MoO₂F₂ adsorbed on the Mo(110) surface precovered with 23.2 × 10^14 B atoms/cm², periodic surface cell of 1.12 square nanometres by rev-vdW-DF2 (remark: this method missed its lab check on clean surfaces; it may split as it lands; it binds differently on the clean surface) → change in adsorption energy relative to the clean surface (positive = weaker binding) 3.68 eV
N₂O on CO-precovered Ru(0001) (7.9 CO/nm²), periodic surface cell of 1.02 square nanometres by rev-vdW-DF2 (remark: this method missed its lab check on clean surfaces; an adsorbed state may be short-lived) → change in adsorption energy relative to the clean surface (positive = weaker binding) 0.36 eV